DFT results

crystal; space group; case; method; calculated widest gap near the Fermi level [eV]; calculated gap between filled and empty levels [eV]
monoclinic In2Al5P4Sb3; Cm; -; DSH; 1.123; 1.123
triclinic In5Ga3Te2Se6; P1; substitutional chlorine impurity at the selenium site (site 3 of 6), 1 out of 12; HSE06+D3(BJ); 1.114; 0.000